Relaxed structures from a DFT study of a free-standing (101) film of 6 cation layers cut from tetragonal (P42/nmc) Hf0.5Zr0.5O2; indexed on a 3.6 × 3.6 × 5.2 Å cell, Hf and Zr in alternate planes, with 2 H2O taken up on each face, doped with 2 Y for Hf and 1 O vacancy per 45 Å² cell

They can include metastable forms, forms that only their symmetry keeps from distorting, and reference structures, such as a clean host or a free molecule. Many lattices were held, and may come from another functional. Learned potentials proposed many of the starting structures, and made any amorphous part.

A film (8 H, 10 Hf, 51 O, 2 Y and 12 Zr atoms), relaxed in r2SCAN+rVV10:
83
Lattice="7.1594 0 0 3.5797 6.2971 0 0 0 34.3" pbc="T T F"
H 1.817 2.378 7
H 5.393 2.373 7
O 1.822 1.497 7.381
O 5.399 1.494 7.386
H 3.609 0.125 7.634
H 7.182 0.125 7.633
O 3.609 6.232 8.58
O 7.185 6.231 8.582
O 5.399 3.69 8.99
O 8.979 3.691 8.988
Zr 1.82 1.402 9.383
Zr 5.399 1.404 9.388
Hf 3.61 4.427 9.685
Hf 7.189 4.426 9.684
O 3.608 2.204 10.09
O 7.19 2.205 10.087
O 5.394 5.847 10.459
O 8.978 5.846 10.458
O 3.606 4.345 11.678
O 7.187 4.346 11.677
O 1.817 1.687 12.007
O 5.4 1.688 12.001
Zr 5.397 5.703 12.521
Zr 8.978 5.701 12.518
Hf 3.609 2.48 12.608
Hf 7.188 2.482 12.606
O 3.61 0.238 13.131
O 7.186 0.232 13.151
O 5.395 3.827 13.455
O 8.977 3.829 13.456
O 3.606 2.357 14.644
O 7.188 2.359 14.635
O 5.405 5.974 14.939
O 8.969 5.969 14.943
Hf 3.608 0.496 15.544
Hf 7.185 0.494 15.545
Zr 5.398 3.663 15.509
Zr 8.973 3.67 15.51
O 3.61 4.54 16.084
O 7.182 4.511 16.145
O 1.802 1.788 16.408
O 5.413 1.792 16.41
O 7.174 0.342 17.613
O 3.62 0.35 17.575
O 5.367 3.918 17.894
O 9.003 3.936 17.881
Zr 1.814 1.635 18.465
Zr 5.398 1.636 18.485
Hf 3.607 4.777 18.467
Hf 7.182 4.763 18.49
O 7.198 2.541 18.988
O 3.594 2.452 19.159
O 5.458 6.044 19.33
O 8.91 6.034 19.365
O 3.626 4.645 20.48
O 7.14 4.579 20.6
O 1.736 1.845 20.841
O 5.477 1.912 20.815
Hf 3.601 2.718 21.407
Zr 5.415 5.9 21.39
Zr 8.973 5.865 21.412
Hf 7.2 2.737 21.481
O 3.627 0.548 21.823
O 7.176 0.393 22.146
O 9.103 3.966 22.242
O 5.198 3.997 22.295
O 7.116 2.714 23.515
O 3.653 2.486 23.645
O 5.646 6.005 23.807
O 8.751 6.045 23.916
Zr 5.319 3.872 24.319
Y 7.192 0.603 24.402
Y 8.964 3.828 24.437
Zr 3.602 0.724 24.646
O 3.725 4.743 25.192
O 5.447 1.956 25.523
O 1.689 1.8 25.57
O 6.996 4.366 25.576
H 6.938 5.033 26.295
H 1.966 1.591 26.472
H 5.555 2.181 26.451
O 3.514 0.385 26.732
H 4.28 0.47 27.3

A film (8 H, 10 Hf, 51 O, 2 Y and 12 Zr atoms), relaxed in r2SCAN+rVV10:
83
Lattice="7.1594 0 0 3.5797 6.2971 0 0 0 34.3" pbc="T T F"
H 1.758 2.329 6.982
H 5.341 2.33 6.982
O 1.761 1.45 7.368
O 5.344 1.45 7.367
H 3.548 0.079 7.617
H 7.128 0.08 7.619
O 3.55 6.187 8.567
O 7.131 6.187 8.565
O 5.341 3.646 8.971
O 8.92 3.645 8.972
Zr 1.761 1.359 9.369
Zr 5.341 1.358 9.369
Hf 3.551 4.381 9.668
Hf 7.131 4.383 9.669
O 3.551 2.16 10.071
O 7.131 2.16 10.074
O 5.342 5.801 10.442
O 8.917 5.802 10.443
O 3.551 4.301 11.661
O 7.129 4.301 11.662
O 1.763 1.643 11.987
O 5.339 1.643 11.989
Zr 5.342 5.657 12.502
Zr 8.92 5.659 12.505
Hf 3.551 2.438 12.59
Hf 7.131 2.435 12.593
O 3.55 0.187 13.136
O 7.132 0.194 13.114
O 5.341 3.785 13.44
O 8.919 3.783 13.439
O 3.552 2.315 14.619
O 7.13 2.312 14.628
O 5.331 5.924 14.928
O 8.928 5.93 14.925
Hf 3.548 0.45 15.53
Hf 7.131 0.452 15.529
Zr 5.337 3.627 15.496
Zr 8.921 3.62 15.493
O 3.546 4.465 16.133
O 7.133 4.497 16.067
O 1.778 1.748 16.395
O 5.325 1.743 16.393
O 3.537 0.297 17.599
O 7.146 0.307 17.56
O 5.369 3.891 17.869
O 8.888 3.872 17.881
Zr 5.338 1.59 18.45
Zr 1.762 1.591 18.469
Hf 3.544 4.718 18.48
Hf 7.131 4.733 18.455
O 3.562 2.499 18.969
O 7.117 2.407 19.152
O 8.988 6 19.313
O 5.27 5.987 19.353
O 7.159 4.607 20.465
O 3.494 4.527 20.595
O 5.252 1.794 20.826
O 1.846 1.867 20.8
Hf 7.124 2.662 21.394
Zr 5.338 5.828 21.399
Zr 8.931 5.854 21.378
Hf 3.565 2.688 21.468
O 7.149 0.505 21.778
O 3.537 0.356 22.144
O 5.482 3.917 22.216
O 8.693 3.944 22.293
O 3.485 2.695 23.505
O 7.165 2.409 23.657
O 9.177 5.961 23.787
O 5.105 5.999 23.896
Zr 8.828 3.813 24.304
Y 3.544 0.576 24.405
Y 5.356 3.777 24.391
Zr 7.117 0.635 24.691
O 7.25 4.703 25.176
O 1.941 1.999 25.523
O 3.388 4.557 25.54
O 5.183 1.783 25.575
H 1.522 1.801 26.38
H 3.31 4.204 26.432
H 5.526 1.607 26.464
O 7.241 0.764 26.787
H 3.719 6.267 27.318

A film (8 H, 10 Hf, 51 O, 2 Y and 12 Zr atoms), relaxed in r2SCAN+rVV10:
83
Lattice="7.1594 0 0 3.5797 6.2971 0 0 0 34.4" pbc="T T F"
H 1.785 2.313 6.986
H 5.367 2.312 6.982
O 1.787 1.433 7.372
O 5.369 1.433 7.369
H 3.58 0.06 7.621
H 7.158 0.061 7.622
O 3.578 6.169 8.57
O 7.16 6.169 8.569
O 5.368 3.629 8.978
O 8.947 3.629 8.979
Zr 1.788 1.342 9.374
Zr 5.368 1.342 9.371
Hf 3.577 4.365 9.675
Hf 7.157 4.366 9.676
O 3.579 2.143 10.075
O 7.157 2.142 10.077
O 5.372 5.785 10.449
O 8.947 5.787 10.451
O 3.58 4.283 11.669
O 7.159 4.283 11.67
O 1.791 1.628 11.996
O 5.367 1.627 12
Zr 5.369 5.641 12.51
Zr 8.948 5.643 12.513
Hf 3.579 2.422 12.601
Hf 7.159 2.419 12.603
O 3.577 0.171 13.143
O 7.16 0.176 13.124
O 5.37 3.77 13.452
O 8.949 3.768 13.45
O 3.581 2.298 14.631
O 7.159 2.295 14.638
O 5.361 5.91 14.94
O 8.956 5.915 14.937
Hf 3.577 0.434 15.543
Hf 7.16 0.436 15.542
Zr 5.366 3.611 15.507
Zr 8.95 3.604 15.504
O 3.575 4.45 16.142
O 7.162 4.479 16.081
O 1.806 1.734 16.408
O 5.357 1.729 16.406
O 3.566 0.282 17.61
O 7.176 0.29 17.573
O 5.396 3.879 17.883
O 8.92 3.859 17.894
Zr 1.791 1.578 18.483
Zr 5.368 1.577 18.463
Hf 3.573 4.704 18.491
Hf 7.161 4.718 18.469
O 3.592 2.481 18.988
O 7.147 2.393 19.158
O 9.012 5.987 19.326
O 5.306 5.976 19.369
O 7.196 4.585 20.481
O 3.521 4.517 20.602
O 5.29 1.783 20.842
O 1.871 1.863 20.82
Hf 7.156 2.657 21.415
Zr 5.365 5.815 21.414
Zr 8.967 5.838 21.388
Hf 3.599 2.677 21.482
O 7.18 0.49 21.808
O 3.57 0.339 22.144
O 5.496 3.907 22.223
O 8.737 3.947 22.328
O 3.512 2.661 23.517
O 7.183 2.414 23.657
O 9.201 5.971 23.828
O 5.146 5.986 23.888
Zr 8.884 3.82 24.348
Y 3.578 0.549 24.396
Y 5.373 3.776 24.404
Zr 7.173 0.656 24.677
O 7.283 4.686 25.2
O 1.878 1.904 25.504
O 5.267 1.744 25.595
O 3.438 4.35 25.558
H 3.455 4.976 26.314
H 1.676 1.799 26.441
H 5.164 1.866 26.541
O 0.195 0.311 26.754
H 6.728 0.6 27.418

A film (8 H, 10 Hf, 51 O, 2 Y and 12 Zr atoms), relaxed in r2SCAN+rVV10:
83
Lattice="7.1594 0 0 3.5797 6.2971 0 0 0 34" pbc="T T F"
H 5.378 2.338 6.987
H 1.801 2.442 6.98
O 1.801 1.545 7.325
O 5.379 1.479 7.414
H 3.661 0.142 7.624
H 7.098 0.141 7.623
O 3.629 6.245 8.564
O 7.13 6.244 8.565
O 5.379 3.694 9
O 8.96 3.715 8.956
Zr 1.8 1.411 9.318
Zr 5.38 1.43 9.425
Hf 3.588 4.444 9.673
Hf 7.171 4.443 9.672
O 3.57 2.218 10.081
O 7.189 2.219 10.079
O 5.378 5.871 10.447
O 8.96 5.856 10.441
O 3.586 4.362 11.665
O 7.173 4.363 11.664
O 1.799 1.681 12.019
O 5.38 1.714 11.962
Zr 5.379 5.746 12.506
Zr 8.959 5.699 12.508
Hf 3.582 2.492 12.592
Hf 7.178 2.494 12.594
O 3.608 0.251 13.135
O 7.15 0.251 13.137
O 5.381 3.833 13.414
O 8.958 3.841 13.435
O 3.535 2.367 14.628
O 7.226 2.367 14.631
O 8.958 5.933 14.937
O 5.379 6.039 14.911
Zr 5.378 3.665 15.427
Zr 8.958 3.677 15.512
Hf 3.612 0.496 15.559
Hf 7.144 0.493 15.557
O 3.635 4.565 16.051
O 7.121 4.565 16.056
O 5.38 1.767 16.259
O 1.805 1.783 16.483
O 3.793 0.335 17.683
O 6.971 0.336 17.68
O 5.378 3.781 17.759
O 8.959 4.191 17.774
Zr 5.381 1.737 18.37
Hf 3.644 4.684 18.415
Hf 7.111 4.683 18.411
Zr 1.802 1.532 18.547
O 3.556 2.596 18.949
O 7.208 2.6 18.94
O 5.381 5.835 19.17
O 3.232 4.871 20.361
O 7.498 4.871 20.377
O 5.391 1.315 20.454
O 1.797 1.641 20.607
Zr 5.41 5.855 21.34
Y 7.16 2.642 21.447
Y 3.596 2.641 21.455
Zr 8.958 5.841 21.637
O 5.371 3.909 21.877
O 3.481 0.415 22.152
O 7.301 0.381 22.164
O 8.967 3.8 22.426
O 6.821 2.441 23.703
O 8.957 6.287 23.699
O 3.924 2.452 23.767
O 5.415 5.76 23.764
Hf 7.292 0.48 24.335
Hf 3.498 0.496 24.425
Zr 5.398 3.781 24.444
Zr 8.976 3.646 24.453
O 1.771 1.677 25.004
O 3.443 4.735 24.992
O 7.337 4.683 24.98
O 6.6 0.902 26.333
O 4.08 0.745 26.383
O 5.479 3.216 26.377
H 5.64 0.606 26.47
H 6.456 1.885 26.476
H 4.7 2.768 26.736
H 3.653 0.165 27.02

A film (8 H, 10 Hf, 51 O, 2 Y and 12 Zr atoms), relaxed in r2SCAN+rVV10:
83
Lattice="7.1594 0 0 3.5797 6.2971 0 0 0 34" pbc="T T F"
H 1.914 2.386 7.017
H 5.495 2.372 7.023
O 1.909 1.503 7.393
O 5.49 1.494 7.41
H 0.106 0.131 7.649
H 3.71 0.13 7.649
O 3.707 6.235 8.596
O 7.273 6.235 8.596
O 5.492 3.691 9.007
O 9.068 3.694 8.998
Zr 1.91 1.402 9.393
Zr 5.489 1.405 9.414
Hf 3.699 4.429 9.697
Hf 7.281 4.431 9.699
O 3.696 2.208 10.102
O 7.284 2.207 10.109
O 5.489 5.847 10.473
O 9.068 5.844 10.472
O 3.696 4.348 11.69
O 7.281 4.349 11.694
O 1.913 1.682 12.024
O 5.489 1.687 12.008
Zr 5.491 5.699 12.536
Zr 9.073 5.691 12.536
Hf 3.701 2.484 12.625
Hf 7.281 2.48 12.609
O 3.705 0.235 13.154
O 7.279 0.233 13.163
O 5.479 3.823 13.463
O 9.075 3.821 13.471
O 7.267 2.363 14.638
O 3.701 2.357 14.662
O 5.496 5.96 14.94
O 9.072 5.951 14.944
Hf 3.707 0.481 15.527
Hf 7.284 0.496 15.539
Zr 5.505 3.65 15.525
Zr 9.073 3.666 15.538
O 3.714 4.532 16.125
O 7.283 4.515 16.148
O 1.865 1.774 16.395
O 5.511 1.759 16.401
O 7.264 0.342 17.623
O 3.677 0.352 17.56
O 5.496 3.866 17.882
O 9.09 3.92 17.89
Zr 1.925 1.54 18.45
Zr 5.516 1.593 18.468
Hf 3.735 4.749 18.459
Hf 7.287 4.78 18.531
O 3.708 2.476 19.092
O 7.311 2.513 19.099
O 5.539 5.954 19.281
O 8.933 6.03 19.328
O 3.678 4.636 20.526
O 1.933 1.733 20.717
O 7.218 4.571 20.748
O 5.527 1.901 20.816
Zr 3.688 2.698 21.279
Zr 7.405 2.61 21.375
Y 5.454 5.787 21.546
Y 9.06 5.869 21.528
O 7.309 0.653 22.272
O 9.182 3.68 22.373
O 3.674 0.703 22.517
O 4.84 3.735 22.688
O 7.132 2.816 23.607
O 9.247 5.867 23.99
O 5.283 5.847 24.142
Hf 7.258 0.884 24.345
Zr 8.93 3.839 24.378
Zr 5.476 3.795 24.548
Hf 3.675 0.467 24.573
O 2.157 1.911 24.704
O 5.204 1.806 25.098
O 7.273 4.732 25.253
O 3.575 4.085 25.597
H 3.624 4.983 26.013
O 0.328 0.372 26.374
H 2.069 0.542 26.799
O 3.057 0.661 26.821
H 3.169 1.614 26.946
H 6.807 0.671 26.983

A film (8 H, 10 Hf, 51 O, 2 Y and 12 Zr atoms), relaxed in r2SCAN+rVV10:
83
Lattice="7.1594 0 0 3.5797 6.2971 0 0 0 34.1" pbc="T T F"
H 1.956 2.367 7.006
H 5.537 2.353 7.004
O 1.956 1.484 7.382
O 5.536 1.475 7.391
H 0.152 0.114 7.636
H 3.75 0.113 7.635
O 3.749 6.217 8.583
O 7.32 6.217 8.582
O 5.536 3.673 8.991
O 9.112 3.676 8.985
Zr 1.955 1.384 9.384
Zr 5.534 1.387 9.395
Hf 3.744 4.411 9.682
Hf 7.324 4.413 9.684
O 3.742 2.19 10.088
O 7.327 2.189 10.094
O 5.533 5.828 10.459
O 9.112 5.827 10.458
O 3.739 4.331 11.675
O 7.324 4.331 11.679
O 1.956 1.665 12.006
O 5.534 1.668 11.997
Zr 5.534 5.681 12.522
Zr 9.117 5.675 12.522
Hf 3.746 2.467 12.61
Hf 7.325 2.463 12.594
O 3.748 0.218 13.139
O 0.164 0.214 13.151
O 5.52 3.806 13.449
O 9.118 3.803 13.455
O 3.743 2.339 14.647
O 7.31 2.346 14.622
O 5.54 5.94 14.926
O 9.113 5.933 14.929
Hf 3.749 0.464 15.511
Hf 7.326 0.477 15.525
Zr 5.546 3.632 15.512
Zr 9.115 3.647 15.523
O 3.755 4.515 16.106
O 7.325 4.495 16.14
O 5.557 1.739 16.385
O 1.905 1.754 16.379
O 3.72 0.336 17.544
O 7.308 0.322 17.611
O 5.533 3.847 17.866
O 9.136 3.896 17.874
Zr 1.966 1.522 18.435
Hf 3.774 4.729 18.445
Zr 5.557 1.57 18.454
Hf 7.329 4.759 18.51
O 3.75 2.454 19.08
O 7.351 2.498 19.079
O 5.588 5.934 19.266
O 8.974 6.005 19.31
O 3.719 4.618 20.511
O 1.968 1.718 20.699
O 7.267 4.551 20.74
O 5.572 1.87 20.792
Zr 3.733 2.675 21.261
Zr 7.44 2.591 21.36
Y 5.498 5.769 21.529
Y 9.1 5.843 21.516
O 7.348 0.63 22.255
O 2.086 3.651 22.372
O 3.713 0.696 22.507
O 4.919 3.711 22.647
O 7.194 2.795 23.591
O 9.28 5.843 23.974
O 5.332 5.827 24.112
Hf 7.292 0.86 24.32
Zr 8.985 3.813 24.375
Zr 5.527 3.774 24.516
Hf 3.705 0.468 24.569
O 2.201 1.884 24.738
O 5.256 1.788 25.057
O 7.326 4.696 25.269
O 3.64 4.089 25.549
H 3.672 4.983 25.975
O 0.327 0.367 26.359
O 2.998 0.443 26.785
H 2.006 0.537 26.75
H 6.798 0.699 26.942
H 6.738 5.841 27.096

A film (8 H, 10 Hf, 51 O, 2 Y and 12 Zr atoms), relaxed in r2SCAN+rVV10:
83
Lattice="7.1594 0 0 3.5797 6.2971 0 0 0 34.1" pbc="T T F"
H 5.415 2.341 7.016
H 1.834 2.436 7.008
O 1.834 1.541 7.358
O 5.414 1.48 7.438
H 3.689 0.14 7.651
H 7.137 0.141 7.651
O 3.66 6.243 8.592
O 7.168 6.244 8.593
O 5.413 3.694 9.024
O 8.993 3.712 8.986
Zr 1.833 1.41 9.351
Zr 5.413 1.427 9.449
Hf 3.622 4.443 9.7
Hf 7.204 4.442 9.701
O 3.605 2.217 10.109
O 7.221 2.217 10.106
O 5.414 5.868 10.474
O 8.993 5.854 10.47
O 3.623 4.361 11.692
O 7.205 4.36 11.693
O 1.833 1.677 12.044
O 5.413 1.714 11.992
Zr 5.413 5.743 12.535
Zr 8.993 5.695 12.536
Hf 3.614 2.493 12.618
Hf 7.212 2.491 12.623
O 3.644 0.25 13.166
O 7.183 0.248 13.164
O 5.413 3.83 13.444
O 8.994 3.837 13.462
O 3.566 2.364 14.659
O 7.261 2.362 14.658
O 5.416 6.048 14.927
O 8.99 5.925 14.963
Zr 5.412 3.65 15.455
Zr 8.998 3.679 15.548
Hf 3.645 0.491 15.57
Hf 7.181 0.486 15.585
O 3.681 4.57 16.063
O 7.146 4.559 16.083
O 5.416 1.748 16.286
O 1.83 1.787 16.523
O 3.79 0.344 17.706
O 7.031 0.326 17.718
O 5.394 3.764 17.79
O 9.007 4.251 17.764
Zr 5.392 1.728 18.393
Hf 7.152 4.673 18.421
Hf 3.68 4.682 18.467
Zr 1.837 1.452 18.571
O 7.245 2.577 18.927
O 3.545 2.605 18.987
O 5.445 5.791 19.246
O 7.685 4.79 20.332
O 3.332 4.951 20.437
O 5.357 1.307 20.452
O 1.795 1.589 20.66
Y 7.192 2.731 21.344
Y 3.622 2.563 21.46
Zr 5.18 5.886 21.481
Zr 8.942 5.818 21.711
O 5.362 3.92 21.949
O 3.431 0.193 22.229
O 7.14 0.537 22.241
O 9.098 3.821 22.429
O 7.047 2.706 23.547
O 4.165 2.194 23.578
O 5.108 5.749 23.874
O 9.002 5.994 23.938
Zr 5.341 3.682 24.319
Zr 8.76 3.787 24.447
Hf 3.368 0.436 24.476
Hf 7.156 0.851 24.476
O 1.824 1.788 24.883
O 7.101 4.706 25.098
O 3.475 3.985 25.405
O 5.985 2.183 25.695
H 3.553 4.845 25.969
H 5.237 1.717 26.175
O 3.741 6.239 26.311
O 3.937 0.848 26.381
H 3.32 1.399 26.869
H 6.93 0.338 27.092

A film (8 H, 10 Hf, 51 O, 2 Y and 12 Zr atoms), relaxed in r2SCAN+rVV10:
83
Lattice="7.1594 0 0 3.5797 6.2971 0 0 0 34.1" pbc="T T F"
H 1.82 2.324 7.045
H 5.395 2.503 6.98
O 5.391 1.601 7.311
O 1.811 1.488 7.515
H 0.166 0.164 7.686
H 3.454 0.165 7.684
O 7.258 6.26 8.603
O 10.688 6.263 8.607
O 5.389 3.754 8.967
O 8.969 3.723 9.115
Zr 5.389 1.448 9.296
Zr 1.808 1.474 9.535
Hf 3.622 4.474 9.734
Hf 7.155 4.475 9.733
O 3.645 2.248 10.13
O 7.132 2.25 10.133
O 5.393 5.886 10.495
O 8.971 5.93 10.488
O 3.659 4.393 11.73
O 7.126 4.395 11.731
O 1.808 1.73 11.99
O 5.392 1.791 12.176
Zr 8.968 5.775 12.498
Zr 5.392 5.744 12.605
Hf 3.568 2.538 12.701
Hf 7.211 2.542 12.695
O 3.62 0.32 13.14
O 7.159 0.312 13.154
O 8.973 3.843 13.376
O 5.392 3.913 13.622
O 3.431 2.41 14.799
O 7.351 2.421 14.795
O 1.821 0.039 14.878
O 8.954 5.864 14.857
Hf 3.658 0.465 15.546
Hf 7.126 0.453 15.522
Zr 8.954 3.829 15.474
Zr 5.39 3.559 15.663
O 3.633 4.665 16.035
O 7.119 4.691 16.085
O 5.415 1.59 16.317
O 0.482 0.596 17.436
O 3.279 0.755 17.505
O 8.931 3.352 17.541
O 5.352 3.675 17.74
Zr 5.205 1.643 18.53
Y 3.588 4.784 18.501
Y 7.186 4.675 18.551
Zr 1.77 1.588 18.744
O 8.941 5.983 18.78
O 7.008 2.362 19.298
O 3.577 2.572 19.371
O 5.448 5.874 19.526
O 7.661 4.401 20.743
O 3.376 4.748 20.764
O 5.206 1.494 20.927
O 1.762 1.779 20.977
Hf 6.967 2.566 21.44
Hf 3.557 2.761 21.553
Zr 5.149 5.86 21.569
Zr 8.875 5.736 21.827
O 5.357 3.851 22.09
O 7.1 0.553 22.278
O 3.375 0.043 22.361
O 2.2 3.853 22.736
O 4.097 2.173 23.54
O 7.091 2.71 23.526
O 5.025 5.727 23.975
O 8.961 6.02 24.036
Zr 5.307 3.666 24.351
Hf 3.324 0.41 24.512
Hf 7.125 0.841 24.525
Zr 8.77 3.764 24.621
O 1.792 1.764 25.007
O 7.045 4.687 25.142
O 3.506 3.936 25.532
O 5.965 2.184 25.696
H 3.578 4.828 26.063
H 5.203 1.704 26.171
O 3.984 0.843 26.407
O 3.656 6.224 26.37
H 3.358 1.362 26.919
H 6.76 0.289 27.12

A film (8 H, 10 Hf, 51 O, 2 Y and 12 Zr atoms), relaxed in r2SCAN+rVV10:
83
Lattice="7.1594 0 0 3.5797 6.2971 0 0 0 34.1" pbc="T T F"
H 1.762 2.41 7.001
H 5.394 2.497 7.004
O 1.779 1.552 7.429
O 5.361 1.603 7.353
H 3.511 0.19 7.634
H 7.218 0.221 7.661
O 3.606 0.009 8.578
O 7.121 0.018 8.602
O 5.373 3.782 8.979
O 8.948 3.763 9.02
Zr 5.365 1.478 9.348
Zr 1.789 1.499 9.439
Hf 3.584 4.5 9.678
Hf 7.161 4.517 9.716
O 3.598 2.281 10.111
O 7.138 2.296 10.081
O 5.399 5.917 10.462
O 8.897 5.94 10.476
O 7.158 4.41 11.733
O 3.567 4.452 11.651
O 1.757 1.784 11.959
O 5.404 1.761 12.055
Zr 5.366 5.785 12.511
Zr 8.944 5.801 12.535
Hf 3.579 2.56 12.624
Hf 7.167 2.552 12.622
O 3.555 0.367 13.018
O 7.179 0.315 13.226
O 5.232 3.92 13.459
O 9.07 3.881 13.457
O 3.587 2.381 14.684
O 7.148 2.622 14.653
O 8.772 5.925 14.958
O 5.55 5.906 15.058
Zr 8.945 3.739 15.484
Zr 5.396 3.778 15.491
Y 7.153 0.556 15.621
Hf 3.599 0.608 15.731
O 3.55 4.56 16.249
O 5.327 1.848 16.444
O 1.86 1.859 16.516
O 7.204 4.467 16.455
O 3.791 0.393 17.915
O 5.322 3.861 17.904
O 6.943 0.43 18.018
O 8.971 4.072 18.3
Zr 5.319 1.8 18.469
Hf 7.074 4.702 18.589
Zr 3.635 4.791 18.591
Y 1.804 1.704 18.686
O 6.986 2.669 19.319
O 3.708 2.703 19.522
O 5.542 5.819 19.557
O 3.272 5.251 20.565
O 7.624 4.572 20.797
O 5.333 1.369 20.851
O 1.699 1.815 21.035
Hf 6.973 2.616 21.408
Zr 5.115 5.888 21.561
Hf 3.598 2.403 21.663
Zr 8.927 5.762 21.857
O 5.24 3.833 21.986
O 3.379 0.339 22.302
O 7.133 0.638 22.41
O 2.45 3.883 22.69
O 7.177 2.873 23.484
O 4.315 2.128 23.647
O 5.131 5.751 23.948
O 8.998 6.001 24.061
Zr 5.383 3.724 24.354
Hf 7.209 0.923 24.503
Hf 3.408 0.428 24.573
Zr 8.859 3.836 24.568
O 1.867 1.816 24.933
O 7.123 4.724 25.198
O 3.575 3.955 25.527
O 6.09 2.235 25.71
H 3.654 4.861 26.04
H 5.327 1.759 26.172
O 3.773 6.244 26.32
O 4.023 0.94 26.44
H 3.454 1.568 26.894
H 6.94 0.326 27.099
